DFT results

compound; space group; functional; result
NaBa3Sm3Si6O20; Ama2; r2SCAN shifted to the HSE06 gap; "static refractive index n(0) 1.68; ion-clamped dielectric constant 2.82; real part of the complex refractive index at 589 nm 1.70; Δn(λ → ∞) 0.011; double refraction for 589 nm light 0.012; Abbe number 62"
Mn₂InCr₃Se₈; R3̄m; r2SCAN; me* 0.32 m_0
LiTl₂ScCl₆; Fm3̄m; r2SCAN+rVV10; "second-order elastic constant C11 53.8 GPa; second-order elastic constant C12 21.9 GPa; second-order elastic constant C44 17.9 GPa"
TlVTeO₆; P312; r2SCAN shifted to the HSE06 gap; "theoretical offset of the absorption onset above the band gap 1.04 eV; direct absorption edge (α = 10 μm⁻¹) 2.66 eV; 589 nm absorption coefficient due to k-conserving transitions 0.42 per μm; ideal solar cell efficiency for a 0.5 μm thick absorber with direct absorption only 13.0 %"
ZrSnO4; I41/a; r2SCAN; "occupation n_4d per Zr atom 1.7; VBM-referenced center of mass of the occupied Zr 4d partial DOS -2.94 eV; occupation n_5s per Sn atom 0.6; VBM-referenced center of mass of the occupied Sn 5s partial DOS -5.99 eV; occupation n_5p per Sn atom 0.9; VBM-referenced center of mass of the occupied Sn 5p partial DOS -3.59 eV"
CsInUBr₆; P3̄1c; r2SCAN+U; volume per atom 45.8 Å³ per atom
TiNbB₄; P6/mmm; r2SCAN; "imaginary dielectric function ε2 (interband only) at 0.5 eV 41; imaginary dielectric function ε2 (interband only) at 0.75 eV 26; imaginary dielectric function ε2 (interband only) at 1 eV 27; imaginary dielectric function ε2 (interband only) at 1.25 eV 24; imaginary dielectric function ε2 (interband only) at 1.5 eV 18; imaginary dielectric function ε2 (interband only) at 2 eV 15"
K3As; P63/mmc; r2SCAN+rVV10; "electron mass m* in the basal (ab) plane 0.19 m_0; electron effective mass me* along the c direction 0.14 m_0"